DFT results

Q: What does PET-OMat-S (machine-learned potential) give for Pt2GeSi (P21)?
A: The incompressibility is 112 GPa.